Compound & Symmetry & Method & Remark & Result \\
\hline
Cu2HgSiTe2Se2 & Fmm2, orthorhombic & r2SCAN+rVV10 & - & net magnetic moment μ 0.0 μ_B/atom \\
SrCo2In9 & P6/mmm, hexagonal & PBEsol & - & bulk modulus B0 64 GPa \\
TlPd2S3 & P-3m1 & r²SCAN & - & formation enthalpy -0.5 eV/atom \\
SrMo2O2(P2O7)2 & P21/c & r²SCAN & - & maximum atomic magnetic moment μ_max 0.41 μB; saturation magnetic polarisation Js 0.00 T; energy by which FM order is favored over the best competing order -8 meV per magnetic atom \\
CdAs2 & I4_122, tetragonal & HSE06 & - & theoretical direct band gap 1.50 eV \\
CaRh3C & Pm-3m, cubic & a calculation of the electrons' pair interaction (RPA screening on LDA's bands) & - & Coulomb parameter μ 0.46 \\
Ti3TeS5 & P3m1, trigonal & r2SCAN+rVV10, for the best-conducting or the mean polarisation & above a zero of ε1 at 0.41 eV that is too damped to count & Epl of the lowest plasmon mode (best-conducting or average polarization) 7.46 eV \\
Pd5In3(010) surface & Pbam, orthorhombic & r²SCAN & - & electron work function 4.4 eV \\